Simulation summary

Au2ZnGa3 in Pn-3m was studied in MACE-MPA-0 (machine-learned potential), where its longitudinal speed of sound in a polycrystal equals 3.000 km/s, its transverse speed of sound in a polycrystal equals 1.072 km/s and its elastic Debye temperature equals 134.5 K.